Formula & Space group & Method & Threshold energy for direct absorption of 1 per micrometer [eV] & Theoretical onset energy in excess of the band gap Eg [eV] & Threshold energy for direct absorption of 10 per micrometer [eV] & Linear absorption coefficient (direct transitions, 589 nm) [per μm] & Ideal solar cell efficiency for a 0.5 μm thick absorber with direct absorption only [%] \\
\hline
Rb2UCl5F & Cm & r2SCAN+U shifted to the HSE06 gap & 5.26 & 1.87 & 5.42 & 0.00 & 0.4 \\
tetragonal RbNa2PS4 & P-42_1c, tetragonal & r2SCAN+rVV10 shifted to the HSE06 gap & 4.33 & 0.73 & 5.29 & 0.00 & 0.0 \\
monoclinic Cd2CoNpO6 & P2_1/c, monoclinic & r2SCAN+U shifted to the HSE06 gap & 3.18 & 0.50 & 3.33 & 0.00 & 2.5 \\
trigonal ordered Ge0.125Si0.875O2 & P3_121, trigonal & r2SCAN shifted to the HSE06 gap & 8.04 & 0.75 & 8.65 & 0.00 & 0.0 \\
triclinic FeB2O4 & P-1, triclinic & r2SCAN+U shifted to the HSE06 gap & 4.01 & 0.02 & 6.23 & 0.00 & 0.0 \\
trigonal RaZnO2 & P3_121, trigonal & r2SCAN shifted to the HSE06 gap & 3.44 & 0.05 & 4.36 & 0.00 & 1.4 \\
monoclinic zinc metavanadate (ZnV2O6) & C2/c, monoclinic & r2SCAN shifted to the HSE06 gap & 3.82 & 0.20 & 3.94 & 0.00 & 0.3 \\
monoclinic C8H9BrN2O & P2_1, monoclinic & r2SCAN+rVV10 shifted to the HSE06 gap & 5.09 & 0.42 & 5.14 & 0.00 & 0.0 \\
monoclinic Na2Tl2CoF6 & C2/m, monoclinic & r2SCAN+U shifted to the HSE06 gap & 3.85 & 0.86 & 4.44 & 0.00 & 0.8 \\
Cd3O2Cl2 & P21/c & r2SCAN shifted to the HSE06 gap & 3.12 & 0.45 & 4.10 & 0.00 & 3.7 \\
rhombohedral potassium metaborate (KBO2) & R-3c, rhombohedral & r2SCAN shifted to the HSE06 gap & 6.72 & 0.74 & 8.90 & 0.00 & 0.0 \\
trigonal BaCoIO6 & P312, trigonal & r2SCAN shifted to the HSE06 gap & 4.35 & 0.21 & 4.55 & 0.00 & 0.0 \\
Ga2Al2GeO8 & C2/m & r2SCAN shifted to the HSE06 gap & 5.77 & 0.66 & 6.55 & 0.00 & 0.0 \\
triclinic CuVO3F & P-1, triclinic & r2SCAN shifted to the HSE06 gap & 3.65 & 0.24 & 3.87 & 0.00 & 0.6 \\
orthorhombic (NH4)2TiF5 & Pnma, orthorhombic & r2SCAN+U+rVV10 shifted to the HSE06 gap & 3.50 & 0.15 & 8.09 & 0.00 & 0.6 \\
triclinic C15H14Cl2 & P-1, triclinic & r2SCAN+rVV10 shifted to the HSE06 gap & 4.47 & 0.00 & 4.52 & 0.00 & 0.0 \\
rhombohedral TlBe2(BO3)F2 & R32, rhombohedral & r2SCAN shifted to the HSE06 gap+SOC & 6.28 & 0.89 & 6.33 & 0.00 & 0.0 \\
orthorhombic VO(SO4)·5H2O & Pmn2_1, orthorhombic & r2SCAN+U+rVV10 shifted to the HSE06 gap & 6.09 & 1.20 & 6.69 & 0.00 & 0.0 \\
orthorhombic ordered K0.2Na0.8I & Immm, orthorhombic & r2SCAN+rVV10 shifted to the HSE06 gap & 4.73 & 0.04 & 5.64 & 0.00 & 0.0 \\
monoclinic BaAgBr3 & C2/m, monoclinic & r2SCAN+rVV10 shifted to the HSE06 gap & 4.31 & 0.24 & 5.25 & 0.00 & 0.0 \\
orthorhombic CaBi2O(BO3)2 & Pnma, orthorhombic & r2SCAN shifted to the HSE06 gap+SOC & 3.87 & 0.04 & 4.21 & 0.00 & 0.1 \\
orthorhombic disulphur dichloride (S2Cl2) & Fdd2, orthorhombic & r2SCAN+rVV10 shifted to the HSE06 gap & 3.82 & 0.05 & 3.91 & 0.00 & 0.2 \\
orthorhombic AcInO3 & Pnma, orthorhombic & r2SCAN shifted to the HSE06 gap & 4.34 & 0.43 & 4.92 & 0.00 & 0.0 \\
BaSc2(P2O7)2 & P-1 & r2SCAN shifted to the HSE06 gap & 7.21 & 0.07 & 7.38 & 0.00 & 0.0 \\
monoclinic magnesium wolframate (MgWO4) & C2/c, monoclinic & r2SCAN+rVV10 shifted to the HSE06 gap & 5.49 & 0.17 & 5.85 & 0.00 & 0.0 \\
monoclinic Ba2GdCl7 & P2_1/c, monoclinic & r2SCAN+rVV10 shifted to the HSE06 gap & 6.08 & 0.11 & 7.62 & 0.00 & 0.0 \\
Mg14ZnMnO16 & Pmmm & r2SCAN+U shifted to the HSE06 gap & 5.13 & 1.26 & 6.44 & 0.00 & 0.0 \\
SrVAsO6 & P-31c & r2SCAN shifted to the HSE06 gap & 3.56 & 0.41 & 3.76 & 0.00 & 1.2 \\
monoclinic CoPO4·H2O & C2/c, monoclinic & r2SCAN+U shifted to the HSE06 gap & 2.89 & 0.08 & 2.90 & 0.00 & 5.7 \\
orthorhombic GdSeI & Pmmn, orthorhombic & r2SCAN+rVV10 shifted to the HSE06 gap & 3.29 & 0.20 & 3.45 & 0.00 & 2.3 \\
AmI3O9 & P21/c & r2SCAN shifted to the HSE06 gap & 3.38 & 0.03 & 6.01 & 0.00 & 1.4 \\
triclinic Fr4Pd(PO4)2 & P-1, triclinic & r2SCAN shifted to the HSE06 gap & 4.72 & 0.77 & 5.52 & 0.00 & 0.0 \\